Simulation summary

formula & symmetry & case & functional & result & lab value \\
\hline
Sr₆ZnAl & No. 65 & - & r2SCAN meta-GGA & theoretical density 3.009 g cm⁻³; average nearest-neighbor distance 3.562 angstrom & - \\
PtGe & No. 194 & - & r2SCAN meta-GGA & theoretical density 12.97 g cm⁻³; average nearest-neighbor distance 2.591 angstrom; lattice parameter a 3.832 angstrom; cell parameter along the c axis 5.392 angstrom; mean Pt-site bond distance (CN = 6) 2.591 angstrom & - \\
Zr₂TiSnS₈ & No. 164 & - & rev-vdW-DF2 & theoretical density 3.864 g cm⁻³; average nearest-neighbor distance 2.539 angstrom; lattice parameter a 3.604 angstrom; cell parameter along the c axis 23.13 angstrom; mean Sn-site bond distance (CN = 6) 2.572 angstrom & - \\
MgO & No. 225 & - & DFT (PBEsol) & theoretical density 3.576 g cm⁻³; average nearest-neighbor distance 2.107 angstrom; lattice parameter a 4.215 angstrom; mean Mg-site bond distance (CN = 6) 2.107 angstrom & density = 3.56 g/cm³ (periclase, synthetic), a = 4.211 Å (periclase, powder, from sulfate calcined at 1200-1500 C, 30 nm crystallites) \\
Hf2ZrScNb4 & Cmm2 & Cmm2 order with 67% unlike pairs & r2SCAN meta-GGA & theoretical density 8.801 g cm⁻³; average nearest-neighbor distance 2.794 angstrom; lattice parameter a 5.013 angstrom; unit-cell edge length b 10.11 angstrom; cell parameter along the c axis 19.32 angstrom & - \\
ZrPtS₄ & No. 12 & - & HSE06+D3 & theoretical density 5.333 g cm⁻³; average nearest-neighbor distance 2.433 angstrom; lattice parameter a 12.10 angstrom; unit-cell edge length b 13.96 angstrom; cell parameter along the c axis 8.573 angstrom; β angle of the conventional unit cell 134.5 deg & - \\
HfSb₂ & No. 62 & - & r2SCAN meta-GGA & theoretical density 9.805 g cm⁻³; average nearest-neighbor distance 2.957 angstrom; lattice parameter a 7.453 angstrom; unit-cell edge length b 4.015 angstrom; cell parameter along the c axis 9.554 angstrom; mean distance between the Sb site and its first-shell neighbors 3.066 angstrom & - \\
Ti₅Ta₄Co & No. 123 & - & DFT (PBEsol) & theoretical density 10.56 g cm⁻³; average nearest-neighbor distance 2.740 angstrom; lattice parameter a 3.062 angstrom; cell parameter along the c axis 17.14 angstrom; mean distance between the Ti site and its first-shell neighbors 2.768 angstrom & - \\